Compound  Case  Method  Remark  Initial-state contribution to the O 1s binding energy shift from the average over O atoms in the defect-free film [eV]  ΔE_B(O 1s, initial state) with respect to the same site in the defect-free cell [eV]
amorphous InGaZnO4 (cooled at 270 K/ps)  O atom (bonded to 1 In, 1 Ga and 2 Zn; to 2 In and 1 Ga without the defect; 3.25 Å from the defect) at interstitial H (charge -1; as a hydroxyl; nearest metals Zn at 2.4 Å, Ga at 2.4 Å, Ga at 2.8 Å, Ga at 3.4 Å and Ga at 3.6 Å)  r2SCAN  not checked against measurements; a learned potential made the glass; metals trap two of the electrons, and in HSE06 such forms are almost never as stable as charge +1; includes a lasting rearrangement of the glass; without the cell's charged background, about 0.2 eV higher per unit of positive charge; with the core hole its sign may differ  -0.40  0.05
amorphous mixed oxide of indium, gallium and zinc in the atomic proportions 5:1:6  O atom (bonded to 3 In and 1 Ga; 3.44 Å from the defect) at an O vacancy (charge 0; the missing O was bonded to 1 In, 1 Ga and 2 Zn; nearest metals Ga at 1.7 Å, In at 1.8 Å, Zn at 1.9 Å, Zn at 2.8 Å and Zn at 2.9 Å)  r2SCAN  not checked against measurements; a learned potential made the glass; with the core hole its sign may differ  -0.16  -0.24
amorphous mixed oxide of indium, gallium and zinc in the atomic proportions 2:1:3  O atom (of a hydroxyl; neighbours Zn at 2.01 Å (which has 4 O), Ga at 2.19 Å (5 O), In at 2.21 Å (6 O); H at 0.980 Å; 0.98 Å from the defect) at interstitial H (charge +1; as a hydroxyl; nearest metals Zn at 2.3 Å, In at 2.3 Å, Zn at 2.4 Å, Ga at 2.7 Å and Zn at 3.0 Å)  r2SCAN  not checked against measurements; a learned potential made the glass; without the cell's charged background, about 0.2 eV higher per unit of positive charge; with the core hole its sign may differ  0.98  1.50
amorphous Ga-Zn mixed oxide with a molar Ga-to-Zn ratio of 2:1  O atom (bonded to 2 Ga and 2 Zn; 3.94 Å from the defect) at interstitial H (charge -1; as H on metal; nearest metals Ga at 1.6 Å, Ga at 2.1 Å, Ga at 2.9 Å, Zn at 3.1 Å and Zn at 3.2 Å)  r2SCAN  not checked against measurements; a learned potential made the glass; usually not the lowest form at this charge; includes a lasting rearrangement of the glass; without the cell's charged background, about 0.2 eV higher per unit of positive charge; with the core hole its sign may differ  -0.08  0.06
amorphous mixed oxide of indium, gallium and zinc in the atomic proportions 1:3:6  O atom (bonded to 1 In and 2 Zn; to 1 In and 3 Zn without the defect; 1.82 Å from the defect) at an O vacancy (charge +2; the missing O was bonded to 1 In and 2 Zn; nearest metals In at 2.1 Å, Zn at 2.3 Å, Zn at 3.0 Å, Ga at 3.3 Å and Zn at 3.4 Å)  r2SCAN  not checked against measurements; a learned potential made the glass; without the cell's charged background, about 0.2 eV higher per unit of positive charge; with the core hole its sign may differ  -0.10  0.27
amorphous mixed oxide of indium, gallium and zinc in the atomic proportions 10:1:1  O atom (bonded to 3 In and 1 Ga; 3.80 Å from the defect) at an O vacancy holding two H (charge 0; as two H on metals; the missing O was bonded to 4 In; nearest metals In at 2.1 Å, In at 2.2 Å, In at 2.3 Å, In at 2.3 Å and In at 3.4 Å)  r2SCAN  not checked against measurements; a learned potential made the glass; with the core hole its sign may differ  0.56  0.10
amorphous mixed oxide of indium, gallium and zinc in the atomic proportions 2:1:1  O atom (bonded to 2 In and 2 Zn; 3.76 Å from the defect) at interstitial H (charge -1; as a hydroxyl; nearest metals Ga at 2.4 Å, In at 2.7 Å, In at 2.9 Å, Zn at 2.9 Å and In at 3.1 Å)  r2SCAN  not checked against measurements; a learned potential made the glass; the structure isn't a minimum in HSE06; it may ionize in a larger cell; metals trap two of the electrons, and in HSE06 such forms are almost never as stable as charge +1; includes a lasting rearrangement of the glass; without the cell's charged background, about 0.2 eV higher per unit of positive charge; with the core hole its sign may differ  0.19  0.17
amorphous In-Ga oxide (In:Ga = 1:1)  O atom (bonded to 2 In and 1 Ga; to 3 In and 1 Ga without the defect; 3.76 Å from the defect) at interstitial H (charge +1; as a hydroxyl; nearest metals Ga at 2.4 Å, In at 2.7 Å, Ga at 2.8 Å, In at 2.9 Å and In at 3.1 Å)  r2SCAN  not checked against measurements; a learned potential made the glass; includes a lasting rearrangement of the glass; without the cell's charged background, about 0.2 eV higher per unit of positive charge; with the core hole its sign may differ  0.31  -0.14
amorphous In-Ga mixed oxide with a molar In-to-Ga ratio of 3:1  O atom (bonded to 2 In and 1 Ga; 3.32 Å from the defect) at an O vacancy holding one H (charge -1; as H on metal; the missing O was bonded to 3 In and 1 Ga; nearest metals Ga at 1.3 Å, In at 1.7 Å, In at 2.6 Å, In at 2.6 Å and In at 3.7 Å)  r2SCAN  not checked against measurements; a learned potential made the glass; metals trap two of the electrons, and in HSE06 such forms are almost never as stable as charge +1; without the cell's charged background, about 0.2 eV higher per unit of positive charge; with the core hole its sign may differ  -0.28  0.04
amorphous In-Zn mixed oxide with a molar In-to-Zn ratio of 1:1  O atom (bonded to 2 In and 1 Zn; 3.42 Å from the defect) at an O vacancy (charge 0; the missing O was bonded to 3 In and 1 Zn; nearest metals In at 2.0 Å, In at 2.4 Å, Zn at 2.6 Å, In at 2.8 Å and Zn at 3.4 Å)  r2SCAN  not checked against measurements; a learned potential made the glass; with the core hole its sign may differ  -0.37  -0.29
amorphous In-Ga-Zn oxide (In:Ga:Zn = 5:1:3)  O atom (bonded to 2 In and 2 Zn; 3.29 Å from the defect) at an O vacancy (charge 0; the missing O was bonded to 1 Ga and 2 Zn; nearest metals Ga at 1.6 Å, Zn at 1.7 Å, Zn at 1.8 Å, In at 3.0 Å and Ga at 3.4 Å)  r2SCAN  not checked against measurements; a learned potential made the glass; with the core hole its sign may differ  -0.05  -0.05
amorphous mixed oxide of indium, gallium and zinc in the atomic proportions 2:2:1  O atom (bonded to 2 In and 2 Ga; to 1 In, 2 Ga and 1 Zn without the defect; 3.96 Å from the defect) at interstitial H (charge -1; as H on metal; nearest metals Zn at 1.6 Å, In at 2.3 Å, In at 2.6 Å, Ga at 3.4 Å and In at 3.6 Å)  r2SCAN  not checked against measurements; a learned potential made the glass; usually not the lowest form at this charge; without the cell's charged background, about 0.2 eV higher per unit of positive charge; with the core hole its sign may differ  0.05  -0.16
amorphous mixed oxide of indium, gallium and zinc in the atomic proportions 1:3:2  O atom (bonded to 2 Ga and 1 Zn; 3.50 Å from the defect) at interstitial H (charge +1; as a hydroxyl; nearest metals Ga at 2.4 Å, Zn at 2.5 Å, Zn at 2.8 Å, Zn at 2.9 Å and Zn at 2.9 Å)  r2SCAN  not checked against measurements; a learned potential made the glass; without the cell's charged background, about 0.2 eV higher per unit of positive charge; with the core hole its sign may differ  -0.18  -0.01
amorphous mixed oxide of indium, gallium and zinc in the atomic proportions 3:1:2  O atom (neighbours Ga at 1.82 Å (which has 4 O), In at 2.13 Å (5 O), In at 2.17 Å (6 O); 2.49 Å from the defect) at interstitial H (charge -1; as H on metal; nearest metals Ga at 1.7 Å, In at 1.9 Å, Zn at 2.2 Å, Ga at 3.0 Å and In at 3.4 Å)  r2SCAN  not checked against measurements; a learned potential made the glass; the structure isn't a minimum in HSE06; usually not the lowest form at this charge; without the cell's charged background, about 0.2 eV higher per unit of positive charge; with the core hole its sign may differ  -0.66  -0.48
amorphous mixed oxide of indium, gallium and zinc in the atomic proportions 1:1:4  O atom (bonded to 1 In, 1 Ga and 2 Zn; 3.50 Å from the defect) at interstitial H (charge -1; as a hydroxyl; nearest metals Zn at 2.4 Å, Zn at 2.6 Å, Zn at 2.6 Å, Ga at 2.7 Å and In at 2.7 Å)  r2SCAN  not checked against measurements; a learned potential made the glass; the structure isn't a minimum in HSE06; it may ionize in a larger cell; metals trap two of the electrons, and in HSE06 such forms are almost never as stable as charge +1; without the cell's charged background, about 0.2 eV higher per unit of positive charge; with the core hole its sign may differ  0.62  0.25
amorphous mixed oxide of indium, gallium and zinc in the atomic proportions 4:2:3  O atom (bonded to 2 In, 1 Ga and 1 Zn; 2.27 Å from the defect) at an O vacancy (charge +2; the missing O was bonded to 2 In, 1 Ga and 1 Zn; nearest metals Zn at 2.0 Å, In at 2.2 Å, Ga at 2.3 Å, In at 2.6 Å and Zn at 3.1 Å)  r2SCAN  not checked against measurements; a learned potential made the glass; without the cell's charged background, about 0.2 eV higher per unit of positive charge; with the core hole its sign may differ  0.20  0.39
amorphous Ga-Zn mixed oxide with a molar Ga-to-Zn ratio of 1:1  O atom (neighbours Ga at 1.82 Å (which has 4 O), Ga at 1.94 Å (3 O), Ga at 1.96 Å (5 O); 2.8 Å from the defect) at an O vacancy (charge 0; the missing O was bonded to 3 Ga; nearest metals Ga at 1.5 Å, Ga at 1.7 Å, Ga at 2.7 Å, Zn at 3.1 Å and Zn at 3.2 Å)  r2SCAN  not checked against measurements; a learned potential made the glass; with the core hole its sign may differ  0.11  -0.55
amorphous mixed oxide of indium, gallium and zinc in the atomic proportions 4:1:1  O atom (neighbours Ga at 1.93 Å (which has 5 O), In at 2.12 Å (6 O), In at 2.27 Å (6 O), In at 2.58 Å (6 O); 2.44 Å from the defect) at interstitial H (charge -1; as H on metal; nearest metals In at 1.9 Å, In at 2.2 Å, In at 2.5 Å, In at 2.6 Å and Zn at 3.2 Å)  r2SCAN  not checked against measurements; a learned potential made the glass; usually not the lowest form at this charge; includes a lasting rearrangement of the glass; without the cell's charged background, about 0.2 eV higher per unit of positive charge; with the core hole its sign may differ  -0.41  -0.28
amorphous mixed oxide of indium, gallium and zinc in the atomic proportions 3:1:1  O atom (bonded to 2 In and 1 Zn; 2.79 Å from the defect) at an O vacancy (charge +2; the missing O was bonded to 3 In; nearest metals In at 2.1 Å, In at 2.2 Å, In at 2.3 Å, In at 3.2 Å and In at 3.3 Å)  r2SCAN  not checked against measurements; a learned potential made the glass; without the cell's charged background, about 0.2 eV higher per unit of positive charge; with the core hole its sign may differ  0.14  0.56
amorphous In-Ga-Zn oxide (In:Ga:Zn = 2:1:2)  O atom (bonded to 1 Ga and 3 Zn; 2.95 Å from the defect) at an O vacancy holding one H (charge +1; as H on metal; the missing O was bonded to 1 In, 1 Ga and 2 Zn; nearest metals Zn at 2.0 Å, Zn at 2.0 Å, Ga at 2.2 Å, In at 2.9 Å and Zn at 3.1 Å)  r2SCAN  not checked against measurements; a learned potential made the glass; includes a lasting rearrangement of the glass; without the cell's charged background, about 0.2 eV higher per unit of positive charge; with the core hole its sign may differ  0.64  0.41
amorphous In-Zn mixed oxide with a molar In-to-Zn ratio of 1:3  O atom (bonded to 2 In and 2 Zn; to 3 In and 2 Zn without the defect; 2.79 Å from the defect) at an O vacancy holding one H (charge -1; as H on metal; the missing O was bonded to 3 In and 1 Zn; nearest metals In at 1.7 Å, Zn at 2.0 Å, Zn at 2.2 Å, Zn at 2.7 Å and Zn at 3.0 Å)  r2SCAN  not checked against measurements; a learned potential made the glass; it may ionize in a larger cell; metals trap two of the electrons, and in HSE06 such forms are almost never as stable as charge +1; without the cell's charged background, about 0.2 eV higher per unit of positive charge; with the core hole its sign may differ  0.04  0.10
amorphous In-Zn oxide (In:Zn = 1:2)  O atom (bonded to 3 In and 1 Zn; 3.25 Å from the defect) at an O vacancy (charge +2; the missing O was bonded to 3 In and 1 Zn; nearest metals In at 2.3 Å, Zn at 2.5 Å, In at 2.7 Å, In at 3.2 Å and In at 3.3 Å)  r2SCAN  not checked against measurements; a learned potential made the glass; without the cell's charged background, about 0.2 eV higher per unit of positive charge; with the core hole its sign may differ  0.53  0.24
amorphous mixed oxide of indium, gallium and zinc in the atomic proportions 1:2:1  O atom (bonded to 2 In and 1 Ga; 2.40 Å from the defect) at an O vacancy holding one H (charge -1; as H on metal; the missing O was bonded to 1 In, 2 Ga and 1 Zn; nearest metals Ga at 1.8 Å, In at 2.0 Å, In at 2.2 Å, Zn at 2.5 Å and In at 3.2 Å)  r2SCAN  not checked against measurements; a learned potential made the glass; the structure isn't a minimum in HSE06; metals trap two of the electrons, and in HSE06 such forms are almost never as stable as charge +1; without the cell's charged background, about 0.2 eV higher per unit of positive charge; with the core hole its sign may differ  -0.65  -0.27
amorphous In-Zn mixed oxide with a molar In-to-Zn ratio of 5:1  O atom (bonded to 3 In; 2.67 Å from the defect) at interstitial H (charge -1; as H on metal; nearest metals In at 1.9 Å, In at 2.0 Å, In at 2.2 Å, In at 3.2 Å and Zn at 3.3 Å)  r2SCAN  not checked against measurements; a learned potential made the glass; usually not the lowest form at this charge; without the cell's charged background, about 0.2 eV higher per unit of positive charge; with the core hole its sign may differ  -0.15  -0.19